DFT results

Calculations on an yttrium–nitrogen defect pair (Y<sub>Zr</sub>–N<sub>O</sub>) in hafnium zirconate (Pc, #7) (polar orthorhombic phase, alternating Hf and Zr (001) planes, +1 charge state, 3-fold coordinated O site, C1 symmetry) with RPBE at r2SCAN's lattice yield a bond length N-O (at the defect) of 1.387 Å.
With HSE06 at r2SCAN's lattice, we obtain for a nitrogen–calcium defect pair (N<sub>O</sub>–Ca<sub>Al</sub>) in α-aluminium oxide (C1 geometry, q = 0) a bond length N-O (at the defect) of 1.553 Å.